According to r2SCAN meta-GGA, O incorporated on the N sublattice (O$_{\mathrm{N}}$) in theta-TaN (remark: a doubtful electronic state; not checked against measurements) has a minimum principal component of the elastic dipole tensor (positive = expansive) of -0.5 eV, a median of the three elastic dipole tensor eigenvalues (positive when the crystal tends to expand) of -0.5 eV and a largest eigenvalue of the defect force-dipole tensor (positive when the defect expands the lattice) of 3.6 eV.

According to HSE06 on r2SCAN geometries, an O atom (bonded to 2 Ga and 1 Zn; 2.36 Å from the defect) at interstitial H (charge +1; as a hydroxyl; nearest metals Ga at 2.3 Å, In at 2.5 Å, Ga at 2.5 Å, Zn at 2.6 Å and Ga at 2.7 Å) in amorphous InGaZnO4 (cooled at 270 K/ps) (remark: such values missed their lab check; a learned potential made the glass) has a C_Q (e²qQ/h) of ¹⁷O of 5.19 MHz.

According to CCSD(T)//ωB97X-D3(BJ), the homogeneous gas-phase protolytic reaction between MoCl$_{5}$ and N$_{2}$H$_{4}$ producing Mo(NH$_{2}$NH)Cl$_{4}$ and HCl (remark: the same calculation in ωB97M-V missed its lab check on activation energies; its basis overbinds saddles with such heavy atoms, so the barrier is probably too low) has a ΔH‡ (298 K, doublet path, vs. separated reactants) of -38.4 kJ mol⁻¹.

At the HSE06-D3(BJ)//r2SCAN+rVV10 level, the reaction [C6H6N]* + HfCl4 → Cl* + [C6H6N]HfCl3* at a full inhibitor layer of aniline (bound by aniline + OH* → C6H6N* + H2O; 3.6 per nm²), less one molecule per cell, on Co native oxide surface model: wurtzite CoO(0001), 5.7 OH/nm², all bridging (simulation cell cross-section 1.40 nm²) (remark: not checked against measurements) shows a reaction energy from the separated reactants to the adsorbed products of -2.50 eV and a reaction energy including product desorption, relative to the separated reactants of -0.44 eV.

At the harmonic transition-state theory on rev-vdW-DF2 level, the reaction SiCl* → Cl* + Si* on Sc/Si-terminated ScSi(010) (axes c < a < b) (remark: this method missed its lab check on barriers; the program warned about an electronic state) shows a log10 of the site-normalized backward rate constant in s⁻¹ at unit coverages, 300 °C of 2.1.

At the HSE06 hybrid DFT level, an As interstitial defect (As$_{\mathrm{i}}$) in zinc-blende InP (F-43m, cubic) (atoms exchanged with reservoirs of the pure elements) (remark: a lower state may be missing; not checked against measurements) shows an E$_{form}$ at the VBM (q = +3) of 1.96 eV.

At the PBE0-D3(BJ)/SMD//B3LYP-D4 level, the oxidation of the Ga–As bond in the GaAs cluster model Ga(OH)$_{2}$(H$_{2}$O)-AsH$_{2}$ by H$_{2}$O$_{2}$ in aqueous solution (with 4 extra water molecules treated explicitly, 1 mol L⁻¹ etchant, oxidation via a multistep mechanism) (remark: this method missed its lab check; the metal has fewer neighbors than in many solids, so may react far more easily than its film; the metal may hold too few waters; ωB97M-V's barriers on metals are below measured ones) shows a Gibbs energy of activation at 25 °C taken as the largest increase from the reactants or any preceding minimum of 90.1 kJ mol⁻¹ and a common logarithm of the transition-state theory (TST) rate per bond per second in 1 molar etchant at 25 °C of -3.0.

According to transition-state theory on optB88-vdW//r2SCAN+rVV10, iodoethane adsorbed on amorphous Al2O3 with 7.2 OH per nm² (1.11 nm² cell, gas at 10 Pa) (remark: not checked against measurements; one patch of a glass that a learned potential made; the slab has a lower form) has a log10(equilibrium coverage) of the molecularly adsorbed species at 250 °C, as a fraction of sites and with reactions neglected of -5.9.

At the dielectric-dependent range-separated hybrid r2SCAN level, a vacancy of Hf in free-standing monolayer 1T-HfS2 (remark: one charge is never the lowest in HSE06 (negative U); such values missed their lab check) shows a (−2/−1) CTL above the VBM of 1.76 eV, a (−2/−1) CTL below the CBM of 1.29 eV and a vacuum-aligned ε(-1/-2) of -5.73 eV.

At the RPBE level, Ru-Si divacancy in Ru2Si (Pnma) (remark: not checked against measurements; its lowest form is 2 × Ru vacancy plus Ru on Si's site) shows a binding energy of the complex (2 × Ru vacancy and Ru on Si's site, isolated defects minus complex) of 0.54 eV.

According to PBEsol ΔSCF on r2SCAN+rVV10 geometries, a surface Al atom (bonded to 6 Ni and 3 Al, and to Cl of the adsorbate; 0.2 Å above the adsorbate-free surface's top heavy atom) beside reacted GaCl3 (split into Cl2Ga (on Al and Ni) and Cl (on Al and Ni)) on pristine NiAl(110) (θ = 1.08 nm⁻²) (remark: its lab check passed, but had no case like this; its calibration, in a metal, may not carry over; other products may be lower) has an Al 2p3/2 binding energy (referenced to the Fermi level, calibrated to one measured line) of 72.95 eV.

According to r2SCAN meta-GGA, Si on Hf's site paired with one Hf vacancy in HfSi (Pnma) (remark: this method missed its lab check on diffusion in compounds; a lower path may exist) has an E$_{a}$ of diffusion along [001], formation energy included, stoichiometric material at 300 °C of 8.52 eV.

At the r2SCAN+rVV10 level, the reaction SiH2CH3* → SiH* + CH4(g) (elimination from an adsorbed fragment; the group's CH3 leaves with one of its own H atoms) at two bonded surface atoms (Ge-SiH2CH3 and Ge-H) on H-covered Ge(110) surface, apart from the reacting sites (periodic surface cell, 1.36 nm²) (remark: not checked against measurements) shows a ΔE$_{rxn}$ (separated products) of 1.80 eV, a ΔE(ads. products), pre-desorption reaction energy of 1.67 eV and an energy of desorption of the gaseous product of 0.13 eV.

At the rev-vdW-DF2//r2SCAN+rVV10 level, the reaction H* + H* → H2(g) (recombinative desorption) at neighbouring atoms of two dimers in one row (Ge-H and Ge-H) on H-covered Si(001)-2×1, with its top three layers of Ge (periodic surface cell, 2.36 nm²) (remark: not checked against measurements) shows a ΔE$_{rxn}$ (separated products) of 1.20 eV.

At the ωB97X-D3(BJ) level, the WCl₅·(CH₃)₂NNH₂ adduct preceding gas-phase protolysis to W(CH₃N(CH₃)NH)Cl₄ and HCl (total electron spin 1/2) shows an entropy with respect to the infinitely separated reactants (298 K, 1 bar) of -186.1 J/(mol K), a Hirshfeld fragment charge (first reactant) of -0.25 e and a fragment spin population of reactant 1 of 0.98.

At the HSE06 hybrid DFT level, the Mg-vacancy pair (Mg$_{\mathrm{Zn}}$–V$_{\mathrm{Zn}}$) in wurtzite ZnO (P6$_{3}$mc, hexagonal) (charge -1, spin 1/2, about Cs symmetry, nucleus: Zn with 4 O at 1.93 to 2.00 Å, 2.0 Å from the atom with the most spin, mean of 2 alike) (remark: the isotropic part lacks core polarization) shows a ⁶⁷Zn A-tensor principal value closest to zero of -16.0 MHz, a ⁶⁷Zn HFC tensor eigenvalue of intermediate magnitude of -17.0 MHz and a largest-magnitude principal value of the ⁶⁷Zn hyperfine tensor of -21.5 MHz.